Formula	System	Theory	Result
gaseous GaF2Cl	name: chlorodifluorogallium	ωB97M-V//ωB97X-D3(BJ)	Ga 4s contribution to the orbital occupied by the extra electron at the optimized anion geometry 42 %; Ga 4p contribution to the orbital occupied by the extra electron at the optimized anion geometry 21 %; F 2p contribution to the orbital occupied by the extra electron at the optimized anion geometry 14 %; Cl 3p contribution to the orbital occupied by the extra electron at the optimized anion geometry 14 %; excess-electron orbital weight outside the occupied free-atom shells (relaxed anion) 8 %; root-mean-square (RMS) radius of the orbital occupied by the extra electron in the geometry-optimized anion 1.9 Å
gaseous GaBr2I	name: dibromoiodogallium	ωB97M-V//ωB97X-D3(BJ)	Ga 4s contribution to the orbital occupied by the extra electron at the optimized anion geometry 33 %; Br 4p contribution to the orbital occupied by the extra electron at the optimized anion geometry 25 %; Ga 4p contribution to the orbital occupied by the extra electron at the optimized anion geometry 19 %; I 5p contribution to the orbital occupied by the extra electron at the optimized anion geometry 17 %; excess-electron orbital weight outside the occupied free-atom shells (relaxed anion) 7 %; root-mean-square (RMS) radius of the orbital occupied by the extra electron in the geometry-optimized anion 2.3 Å